DFT results

| Crystal | Symmetry | Case | Functional | Remark | Result |
|---|---|---|---|---|---|
| Pb3SnS2Se2 | Cmmm | under 6 GPa | optPBE-vdW | - | cell volume per atom 25.8 Å^3/atom |
| Ba2Sr2Ti2Se7S | P1 | - | DFT (LDA) | - | CBM effective mass 1.67 m0 |
| Ca2Cu2AsSb | P-6m2 | +1.2% isotropic strain within the (10-10) plane | DFT-HSE06 | doubtful | computed min. direct gap 0.447 eV |
| Nb2TaRh | P4/mmm | - | WC | - | density of states N(E) averaged over approximately EF ± 0.2 eV 0.930 states/eV per atom; mean Fermi velocity ⟨vF⟩ 3.654 10⁵ m/s |
| Mg2CdZnO4 | P-4m2 | +3% isotropic strain within the (001) plane | SCAN | - | energy difference ΔE with respect to the unstrained lattice 6.219 meV per atom; avg. in-plane stress (+ = tension) 2.110 GPa |
| YNi4Si | Cmmm | - | MACE-MPA-0 (machine-learned potential) | - | cell volume per atom 13.7 Å^3/atom |
| Fe4Ag5 | I4/mmm | - | PBEsol+DMFT | - | max. long-lived d moment (PM state) 2.478 μB; largest instantaneous d-shell magnetic moment 2.714 μB |
| Ge7Si3 | R3m | - | GFN1-xTB (tight binding) | - | lowest q = 0 optical phonon frequency ν_opt (minus sign if imaginary) 42.71 cm-1 |